DFT results

r2SCAN predicts that Sr4NiRh2C5 in C2/m has an average volume of strontium atoms by Bader partitioning of 19.2 Å3, an average volume of nickel atoms by Bader partitioning of 18.6 Å3, an average volume of rhodium atoms by Bader partitioning of 25.7 Å3 and an average volume of carbon atoms by Bader partitioning of 15.3 Å3.
r2SCAN+U gives MnP2O6 in C2/c an average volume of manganese atoms by Bader partitioning of 10.2 Å3, an average volume of phosphorus atoms by Bader partitioning of 2.8 Å3 and an average volume of oxygen atoms by Bader partitioning of 15.3 Å3.